LuTaOTe2 (R-3m) by r2SCAN+rVV10 => magnetic moment per atom 0.00 μB per atom
thallium copper telluride Tl2Cu6Te7 (No. 71) by DFT (r2SCAN) => magnetic moment per atom 0.00 μB per atom
BiTh3Se4Cl (Amm2) by HSEsol => magnetic moment per atom 0.00 μB per atom
zircon-type PaGeO4 by DFT (r2SCAN) (remark: the magnetic order is undecided) => magnetic moment per atom 0.17 μB per atom
InCr3Se2S4 (Imm2) by DFT (r2SCAN) (remark: the magnetic order is undecided) => magnetic moment per atom 0.90 μB per atom
lithium yttrium cadmium telluride Li2Y2CdTe5 (No. 156) by r2SCAN+rVV10 => magnetic moment per atom 0.00 μB per atom
cobalt phosphide Co12P7 (No. 174) by DFT (r2SCAN) => magnetic moment per atom 0.00 μB per atom
cesium manganese fluoride Cs7Mn2F11 (No. 65) by r2SCAN+U => magnetic moment per atom 0.00 μB per atom